First-principles data

| Formula | Symmetry | Case | Theory | Remark | Result |
|---|---|---|---|---|---|
| tetragonal ordered Ba0.8Ca0.2Te | #139 | +0.8% biaxial strain in the (110) plane | r2SCAN | - | strain energy per atom 1.333 meV atom⁻¹; average of the two in-plane principal stresses (tension taken as positive) 0.622 GPa |
| ZnGa2SiAs4 | I-42m | -1% biaxial strain in the (100) plane | OFR2 | - | strain energy per atom 2.026 meV atom⁻¹; average of the two in-plane principal stresses (tension taken as positive) -1.297 GPa |
| wurtzite InAs | P63mc | -0.8% uniaxial strain along [0001] | vdW-DF2 | - | strain energy per atom 0.481 meV atom⁻¹; uniaxial stress σ (positive in tension) -0.581 GPa |
| monoclinic Sn2HfGeN4 | #8 | +2% uniaxial strain along [010] | r2SCAN | - | strain energy per atom 3.410 meV atom⁻¹; uniaxial stress σ (positive in tension) 3.520 GPa |
| rock-salt GaN | - | -2% biaxial strain in the (111) plane | TM | - | strain energy per atom 11.22 meV atom⁻¹; average of the two in-plane principal stresses (tension taken as positive) -11.20 GPa |
| tetragonal cesium rubidium thallium chloride (Cs2RbTlCl4) | #139 | +2% uniaxial strain along [001], other dimensions held | PBEsol+D3(BJ) | - | strain energy per atom 1.952 meV atom⁻¹; uniaxial stress σ (positive in tension) 0.847 GPa |
| trigonal InAl2NAs2 | #156 | -0.5% biaxial strain in the (0001) plane | rMS-RPBEl | - | strain energy per atom 0.648 meV atom⁻¹; average of the two in-plane principal stresses (tension taken as positive) -0.872 GPa |
| monoclinic In2GaAsPSb | #8 | +3.38% shear strain between [100] and [010] | SOGGA | - | strain energy per atom 2.160 meV atom⁻¹; shearing stress 0.762 GPa |
| Al5As2P3 | R3m | -0.75% biaxial strain in the (0001) plane | PBEsol | - | strain energy per atom 1.331 meV atom⁻¹; average of the two in-plane principal stresses (tension taken as positive) -1.342 GPa |
| hexagonal BaMgOPo | #186 | +2% biaxial strain in the (0001) plane | r²SCAN+D4 | - | strain energy per atom 6.109 meV atom⁻¹; average of the two in-plane principal stresses (tension taken as positive) 1.677 GPa |
| rhombohedral Ag3TaSSe3 | #160 | -2.25% biaxial strain in the (0001) plane, other dimensions held | PBEsol | - | strain energy per atom 5.397 meV atom⁻¹; average of the two in-plane principal stresses (tension taken as positive) -1.377 GPa |
| Sc2InN3 | Immm | -1.6% biaxial strain in the (010) plane | PBEsol | - | strain energy per atom 7.860 meV atom⁻¹; average of the two in-plane principal stresses (tension taken as positive) -6.807 GPa |
| Ga2O3 | Pbcn | +1% biaxial strain in the (100) plane | r2SCAN | - | strain energy per atom 1.988 meV atom⁻¹; average of the two in-plane principal stresses (tension taken as positive) 3.358 GPa |
| rhombohedral Al2NP | #160 | -3.6% biaxial strain in the (0001) plane, other dimensions held | r²SCAN+rVV10 | - | strain energy per atom 36.42 meV atom⁻¹; average of the two in-plane principal stresses (tension taken as positive) -11.10 GPa |
| tetragonal Hg2GeSiAs4 | #82 | +1% uniaxial strain along [001] | SOGGA | - | strain energy per atom 0.352 meV atom⁻¹; uniaxial stress σ (positive in tension) 0.492 GPa |
| tetragonal AlGe2Sb | #122 | -0.8% biaxial strain in the (001) plane | PBEsol | - | strain energy per atom 0.995 meV atom⁻¹; average of the two in-plane principal stresses (tension taken as positive) -0.765 GPa |
| chalcopyrite AgInSe2 | I-42d | +0.5% biaxial strain in the (110) plane | AM05 | - | strain energy per atom 0.311 meV atom⁻¹; average of the two in-plane principal stresses (tension taken as positive) 0.381 GPa |
| cubic HfRuIrAl intermetallic | #216 | +2% uniaxial strain along [111], other dimensions held | vdW-DF2 | - | strain energy per atom 5.678 meV atom⁻¹; uniaxial stress σ (positive in tension) 5.576 GPa |
| tetragonal potassium mercury tin selenide (K2HgSnSe4) | #121 | -3% biaxial strain in the (001) plane | PET-MAD-S 1.6 (machine-learned potential) | - | strain energy per atom 8.119 meV atom⁻¹; average of the two in-plane principal stresses (tension taken as positive) -1.626 GPa |
| B20 CoSi | #198 | +2.4% uniaxial strain along [110], other dimensions held | PBEsol | - | strain energy per atom 7.356 meV atom⁻¹; uniaxial stress σ (positive in tension) 9.011 GPa |
| tetragonal sodium lithium tantalum sulfide (Na2LiTaS4) | #111 | +1% uniaxial strain along [100] | PET-OMat-S+D3(BJ) (machine-learned potential) | - | strain energy per atom 0.304 meV atom⁻¹; uniaxial stress σ (positive in tension) 0.275 GPa |
| monoclinic lutetium titanium oxide (Lu2Ti2O7) | #12 | -1.5% uniaxial strain along [001] | r2SCAN | - | strain energy per atom 1.267 meV atom⁻¹; uniaxial stress σ (positive in tension) -1.890 GPa |
| rhombohedral Al4C3 | - | +2.4% uniaxial strain along [11-20], other dimensions held | PET-OMAD-S (machine-learned potential) | - | strain energy per atom 6.135 meV atom⁻¹; uniaxial stress σ (positive in tension) 6.961 GPa |
| orthorhombic ordered CaS0.25Se0.75 | #65 | -1.2% biaxial strain in the (001) plane | PBEsol | - | strain energy per atom 2.530 meV atom⁻¹; average of the two in-plane principal stresses (tension taken as positive) -1.402 GPa |
| h-BN | P63/mmc | -0.75% uniaxial strain along [1-100] | LDA | - | strain energy per atom 1.323 meV atom⁻¹; uniaxial stress σ (positive in tension) -6.488 GPa |
| 2H-WSe2 | P63/mmc | +4.5% biaxial strain in the (0001) plane | GFN1-xTB (tight binding) | - | strain energy per atom 44.40 meV atom⁻¹; average of the two in-plane principal stresses (tension taken as positive) 7.813 GPa |
| tetragonal calcium magnesium sulfide (CaMgS2) | #123 | +2.4% biaxial strain in the (001) plane | r²SCAN+D4 | - | strain energy per atom 11.49 meV atom⁻¹; average of the two in-plane principal stresses (tension taken as positive) 3.474 GPa |
| tetragonal CaMg2Ag2 intermetallic | #139 | +1% biaxial strain in the (100) plane | PET-OMat-S (machine-learned potential) | - | strain energy per atom 0.205 meV atom⁻¹; average of the two in-plane principal stresses (tension taken as positive) 0.106 GPa |
| fluorite-type PtAl2 | - | +2.25% shear strain between [001] and [110] | MEAM (force field) | - | strain energy per atom 2.695 meV atom⁻¹; shearing stress 2.180 GPa |
| cubic Ti3Pt intermetallic | #223 | +3% shear strain between [001] and [110] | EAM (force field) | - | strain energy per atom 0.643 meV atom⁻¹; shearing stress 0.402 GPa |
| NaCl-type MgTe | - | +4.5% biaxial strain in the (111) plane, other dimensions held | PET-OMat-S+D3(BJ) (machine-learned potential) | - | strain energy per atom 37.84 meV atom⁻¹; average of the two in-plane principal stresses (tension taken as positive) 4.693 GPa |
| TeSe2 | C2 | +1.6% uniaxial strain along [010] | SevenNet-l3i5+D3(BJ) (machine-learned potential) | doubtful: it relaxed to a cell whose proportions differ from the given one's by over 8% | strain energy per atom 4.712 meV atom⁻¹; uniaxial stress σ (positive in tension) 0.188 GPa |